Task: estimate the transition-state theory with Eckart tunneling on CCSD(T)//ωB97X-D3(BJ) result for the gas-phase conversion of Ti(NH2)3F to Ti(NH2)4 via protonolysis by NH3 with release of HF (remark: the same calculation in ωB97M-V missed its lab check on rates; its basis overbinds saddles with such heavy atoms, so the barrier is probably too low).
Answer: log10 of the bimolecular rate constant in cm³/(molecule·s) at 100 °C (high-pressure limit) -24.4, log10 of the bimolecular rate constant in cm³/(molecule·s) at 200 °C (high-pressure limit) -21.6, log10 of the bimolecular rate constant in cm³/(molecule·s) at 300 °C (high-pressure limit) -20.1 and log10 of the bimolecular rate constant in cm³/(molecule·s) at 400 °C (high-pressure limit) -19.1

Q: What does HSE06 give for an O vacancy near the interface of SiO2 on the (0001) and (000-1) faces of 4H-SiC (a-SiO2, 2.6 Å from interface 1 with the Si-terminated (0001) face of 4H-SiC) (remark: one site in one model; shallow levels aren't counted)?
A: The favoured charge state with the Fermi energy at the 4H-SiC VBM is 2 e and the equilibrium defect charge with EF aligned to the bottom of the conduction band of 4H-SiC is 0.00 e.

Task: estimate the ωB97M-V//ωB97X-D3(BJ) result for the gas-phase abstraction Cu(Me-amd) + H → Cu(CH3NC(CH3)NCH2) + H2 (Me-amd: N,N'-dimethylacetamidinate) (remark: this method missed its lab check on transition metals' reaction enthalpies).
Answer: enthalpy of reaction at 298 K -96.1 kJ/mol, reaction free energy ΔG at 100 °C and 1 bar -98.7 kJ/mol, reaction free energy ΔG at 200 °C and 1 bar -100.0 kJ/mol, reaction free energy ΔG at 300 °C and 1 bar -101.3 kJ/mol and reaction free energy ΔG at 400 °C and 1 bar -102.8 kJ/mol

Q: What does r2SCAN+rVV10 give for layered hexagonal (held flat) AlN with Li on 2.08% of the cation sites and Ti on 4.17% of the cation sites (stress-free, one quasi-random Al45Ti2LiN48 cell)?
A: The mean net Bader charge of Al is 2.53 e, the mean net Bader charge of Ti is 2.07 e, the mean net Bader charge of Li is 0.87 e and the mean net Bader charge of N is -2.47 e.

Q: What does r2SCAN on r2SCAN+rVV10 geometries give for the reaction Ge-Ge + H2S → Ge-SH + H-Ge of one molecule with one Ge-Ge bond in GeSe in the amorphous state (at the bond with the most stable TS found) (remark: barely checked against measurements; a learned potential made the glass; probably about 0.2 eV too low, to judge by coupled cluster on molecules)?
A: The barrier height from the molecule's lowest-energy configuration adjacent to the bond is 0.50 eV.

Q: What does optB88-vdW//rev-vdW-DF2 give for the reaction MoBr4* → MoBr3* + Br* on Si-terminated tetragonal MoSi2(112) precovered with 8.1 Cl per nm² (1.24 nm² cell) (remark: the same calculation in rev-vdW-DF2 missed its lab check on clean surfaces' barriers; the surface itself rearranges; the layer has a lower arrangement that the search missed; the saddle has no imaginary mode on a rigid slab; the layer rearranges into a higher form than its reference, and a lower one may exist; may include a further rebuilding of the surface)?
A: The energy barrier for the surface reaction from the adsorbed initial state is 1.48 eV.

Q: What does HSE06 give for Pt substituting for Si in zinc-blende Si0.5Ge0.5 [F-43m, cubic] (an ordered alloy, charge +1, spin 1/2, about C3v symmetry, nucleus: Si with 4 Ge at 2.40 Å, 7.8 Å from the atom with the most spin, mean of 3 alike) (remark: sensitive to the k-mesh; the isotropic part lacks core polarization)?
A: The isotropic hyperfine interaction with the ²⁹Si nucleus is -5.58 MHz and the ²⁹Si anisotropic hyperfine parameter b (with A∥ = a + 2b) is -1.60 MHz.

Q: What does PBEsol give for Al3Sc [Pm-3m, cubic] (L1_2 structure, at 8 GPa hydrostatic pressure, uniaxial tension along [100], other stresses relaxed, stress and strain measured from the pressurized state)?
A: The true stress at 15% tensile strain is 20.3 GPa.

Q: What does rev-vdW-DF2//r2SCAN+rVV10 give for trisilylamine adsorbed on bare bixbyite Y2O3(111) (coverage 0.52 per nm², intact) (remark: not checked against measurements; at best metastable, as a reacted form is lower in r2SCAN+rVV10)?
A: The ΔE_ads (negative means binding) is -1.65 eV.

Q: What does r2SCAN+rVV10 give for SiH3(NMe2) adsorbed on bare Ru(10-10) (coverage 1.09 per nm², reacted: split into SiC2H6N (on Ru) and 3 × H (on Ru), 3 Si-H bonds opened) (remark: this method missed its lab check)?
A: The adsorption energy with surface reaction, referenced to the gas-phase molecule (exothermic negative) is -4.75 eV.

Task: estimate the r2SCAN ΔSCF result for a Zn atom (neighbours O at 1.91, 1.99 and 2.06 Å; H at 1.63 Å; nearest metal Zn at 2.71 Å; 1.63 Å from the defect) at an O vacancy holding one H (charge -1; as H on metal; the missing O was bonded to 3 In and 1 Zn; nearest metals Zn at 2.1 Å, In at 2.3 Å, In at 2.5 Å, In at 2.5 Å and In at 2.8 Å) in low-density a-InGaZnO4 (ρ = 5.53 g/cm³) (remark: not checked against measurements; a learned potential made the glass; it may ionize in a larger cell; metals trap two of the electrons, and in HSE06 such forms are almost never as stable as charge +1; without the cell's charged background, about 0.2 eV higher per unit of positive charge).
Answer: Zn 2p XPS binding energy shift vs. the mean over Zn atoms in the defect-free film 0.27 eV

Q: What does RPBE ΔSCF on r2SCAN+rVV10 geometries give for a Cl atom (in ClH2Si; bonded to Si) of the adsorbed product of the step SiH2Cl2 → SiH2Cl* + Cl* on clean (100) surface of copper (coverage 0.99 × 10¹⁴ cm⁻²) (remark: its lab check passed, but had no case like this; the product may have lower forms)?
A: The Cl 2p3/2 core-level binding energy (CLBE, Fermi-level reference, aligned to one measured peak) is 199.03 eV.

Task: estimate the LAK ΔSCF on r2SCAN geometries result for an In atom (neighbours O at 2.09, 2.17, 2.19, 2.21, 2.25 and 2.30 Å; nearest metal In at 3.12 Å; 2.39 Å from the defect) at interstitial H (charge +1; as a hydroxyl; nearest metals In at 2.4 Å, In at 2.6 Å, In at 2.7 Å, In at 2.8 Å and In at 3.1 Å) in amorphous mixed oxide of indium, gallium and zinc in the atomic proportions 10:1:1 (remark: not checked against measurements; a learned potential made the glass; without the cell's charged background, about 0.2 eV higher per unit of positive charge).
Answer: In 3d XPS binding energy shift vs. the mean over In atoms in the defect-free film 0.25 eV

Task: estimate the RPBE//rev-vdW-DF2 result for the Al(CH3)3Cl + NiCl → Al(CH3)2Cl + Ni(CH3)Cl reaction with all species adsorbed on Al-terminated Ni2Al3(10-11) (remark: the barrier may be far too high, as the path may not begin at the reactant's lowest pose; only an estimate, as no saddle converged).
Answer: Ea relative to separately adsorbed reactants 2.05 eV

Q: What does r2SCAN+rVV10 give for the band of the O-H stretch of weakly hydrogen-bonded OH bonded to Si (one mode per cell) at the reacting site after the step O-HfCl3* + Me2NNH2 → O-HfCl2(NHNMe2)* + HCl (earlier: HfCl4 binds at O-H and loses Cl as HCl) on α-cristobalite SiO2(101) with 4.9 single silanols per nm² (1.6 nm² cell) (remark: not checked against measurements; the product may have lower forms)?
A: The out-of-plane IR intensity per cell is 4.9 km/mol.

Task: estimate the optB86b-vdW on r2SCAN geometries result for Os impurity in AlNi [Pm-3m, cubic] (rich limits from the elemental reference phases or the onset of spontaneous vacancy formation, neglecting secondary compound phases) (remark: the same calculation in r2SCAN missed its lab check; this route is in doubt).
Answer: equilibrium activation energy for diffusion by the Al vacancy mechanism, relative to its most stable site (Ni-rich limit) 3.03 eV and equilibrium activation energy Q for diffusion via Al vacancies in the Al-rich limit, measured from its lowest-energy site 6.22 eV

Q: What does r2SCAN+rVV10//rev-vdW-DF2 give for the reaction Hf(cyclo[CCHCHCHCH])CpCl* → HfCpCl* + cyclo[CCHCHCHCH]* on Hf/N-terminated HfN(100) (remark: the same calculation in rev-vdW-DF2 missed its lab check)?
A: The energy barrier for the surface reaction from the adsorbed initial state is 1.16 eV.

Task: estimate the ωB97M-V/SMD//B3LYP-D4 result for TS1 of Si(OH)3-NHSi(OH)3 + H2O (silicon nitride cluster model, Si–N cleavage, NH3-assisted, aq.) (3 further explicit waters, etchant at 1 mol/L, associative path; at this point: Si-O forms and H transfer).
Answer: Wiberg index of the scissile Si–N bond to the leaving group 0.74, charge of the central Si in Knizia's intrinsic atomic orbital scheme 1.84 e, q_IAO(leaving N) -1.21 e and Wiberg bond index of the forming Si–O bond 0.29

Q: What does r2SCAN+rVV10 give for the etch step (*N)2(*NH)SiF + HCl(g) → (*N)(*NH)SiClF + *NH (HCl breaking the Si-N back bond (to *N)) on amorphous Si3N4 with 4.3 NH2 and 4.3 NH per nm² (at the Si that starts bonded to F at 1.61, N at 1.70, N at 1.78 and N at 1.82 Å, whose 1.78 Å bond breaks, 1.16 nm² cell) (remark: one patch of a glass that a learned potential made; one site of one small amorphous model; the saddle covers only part of the step; the surface is metastable, as it has a lower form)?
A: The zero-point energy correction to the TS energy with respect to the isolated reactants is 0.13 eV.

Q: What does PBEsol on r2SCAN geometries give for Be on W's site in amorphous W2C (mean over sites) (remark: not checked against measurements; a learned potential made the glass; sites were chosen for an easy hop of the host's atom)?
A: The jump barrier into an adjacent tungsten vacancy is 0.30 eV.

Q: What does HSE06 give for C substituting for N complexed with Li substituting for Al in AlN (charge 0, spin 1/2, about Cs symmetry, nucleus: Li with 3 N at 1.89 to 2.00 Å, part of the defect, 3.36 Å from the atom with the most spin) (remark: this charge is never the stable one)?
A: The smallest-magnitude principal component of the ⁷Li HFC tensor is -0.40 MHz, the A(⁷Li) principal value (middle in magnitude) is -0.62 MHz and the largest-magnitude principal value of the ⁷Li hyperfine tensor is 1.19 MHz.

Q: What does r2SCAN+rVV10 give for WCl5 on the wurtzite ZnO (10-10) surface, bare (undissociated, 0.75 molecules/nm²) (remark: not checked against measurements; a bond of the surface opens)?
A: The ΔE_ads (negative means binding) is -3.77 eV.

Task: estimate the optB88-vdW//rev-vdW-DF2 result for Al(C2H5)3 adsorbed on Al-terminated Al3Ti(110) precovered with 17.1 Al per nm² (1.4 nm² cell) (remark: the same calculation in rev-vdW-DF2 missed its lab check on clean surfaces).
Answer: binding energy to the surface (negative if bound) -1.06 eV

Task: estimate the RPBE on r2SCAN+rVV10 geometries result for (001)-oriented polar orthorhombic Hf0.5Zr0.5O2 (space group Pca2_1) between short-circuited titanium-terminated TiN(111) electrodes (8 cation planes thick, ordered alloy, rock-salt TiN strained to fit the film, abrupt single-domain model, polarization counted from cubic fluorite, with Nb in place of the metal of the electrode's first plane at its top interface) (remark: not checked against measurements).
Answer: average electron barrier of the two contacts, poled up minus poled down 0.67 eV and energy difference between the two polarisation directions (upward minus downward) -0.51 J/m^2